Relaxed structures from a DFT study of the reaction SiH2I2* → SiH2I* + I* on Ni/Si-terminated NiSi(111) precovered with 6.9 Cl per nm²

They can include metastable forms and reference structures, such as a clean host or a free molecule. Learned potentials proposed many of the starting structures, and made any amorphous part.

A slab (Cl8Ni42Si48), relaxed in rev-vdW-DF2 with the first 51 atoms held:
98
Lattice="12.2077 0 0 -3.6401 9.4845 0 0 0 27.5" pbc="T T F"
Si 10.925 0.632 6
Si 5.643 3.794 6
Si 0.36 6.955 6
Ni 10.224 2.833 6.214
Ni 4.942 5.995 6.214
Ni -0.341 9.156 6.214
Si 5.426 0.475 6.349
Si 0.144 3.637 6.349
Si 7.069 6.798 6.349
Si 1.746 1.488 6.425
Si 8.671 4.65 6.425
Si 3.389 7.811 6.425
Ni 3.874 2.291 6.56
Ni -1.409 5.453 6.56
Ni 5.516 8.614 6.56
Si 8.455 1.331 6.774
Si 3.172 4.492 6.774
Si -2.11 7.654 6.774
Ni 6.365 2.25 7.511
Ni 1.083 5.412 7.511
Ni 8.008 8.573 7.511
Ni -0.119 1.743 7.78
Ni 6.806 4.905 7.78
Ni 1.523 8.066 7.78
Si 9.998 2.662 8.517
Si 4.716 5.824 8.517
Si -0.567 8.985 8.517
Ni 2.372 1.702 8.731
Ni 9.297 4.863 8.731
Ni 4.015 8.025 8.731
Si 6.102 0.357 8.942
Si 4.499 2.505 8.866
Si 0.82 3.518 8.942
Si -0.783 5.667 8.866
Si 7.745 6.68 8.942
Si 6.142 8.828 8.866
Ni 8.229 1.16 9.077
Ni 2.947 4.321 9.077
Ni -2.336 7.483 9.077
Si 0.603 0.2 9.291
Si 7.528 3.361 9.291
Si 2.246 6.522 9.291
Ni 10.721 1.119 10.028
Ni 5.438 4.28 10.028
Ni 0.156 7.441 10.028
Ni 4.236 0.612 10.296
Ni -1.046 3.773 10.296
Ni 5.879 6.934 10.296
Si 2.147 1.531 11.033
Si 9.072 4.692 11.033
Si 3.789 7.854 11.033
Ni 6.724 0.606 11.228
Ni 8.366 6.907 11.187
Ni 1.421 3.751 11.272
Si 8.86 1.379 11.418
Si 5.153 2.406 11.4
Si 3.566 4.553 11.416
Si -0.126 5.56 11.397
Si -1.709 7.691 11.418
Ni 0.394 0.001 11.537
Si 6.803 8.717 11.456
Ni 7.314 3.213 11.584
Ni 2.036 6.373 11.575
Si -0.331 2.212 11.777
Si 6.608 5.41 11.764
Si 1.34 8.57 11.763
Ni -0.842 9.416 12.726
Ni 3.299 2.63 12.832
Ni 9.693 3.111 12.75
Ni -1.998 5.789 12.832
Ni 4.416 6.27 12.78
Ni 4.935 8.95 12.863
Si 8.213 6.695 13.534
Si 6.574 0.343 13.571
Ni 5.728 2.495 13.581
Si 1.271 3.408 13.636
Ni 0.484 5.627 13.557
Ni 7.422 8.883 13.64
Si 0.905 0.289 13.872
Ni 6.443 5.048 13.906
Ni 1.163 8.213 13.919
Ni -0.561 1.936 13.95
Si 7.801 3.134 13.996
Si 2.53 6.328 14.013
Si -0.995 7.414 14.095
Si 9.504 1.098 14.2
Si 4.263 4.262 14.156
Si 4.166 0.981 14.273
Si -1.1 4.177 14.266
Si 5.864 7.317 14.28
Cl 7.594 4.29 15.856
Cl 2.259 7.429 15.906
Cl -1.604 7.54 16.105
Cl 3.828 4.327 16.217
Cl 3.826 1.005 16.315
Cl 9.047 1.169 16.261
Cl -1.222 4.132 16.338
Cl 5.699 7.319 16.346
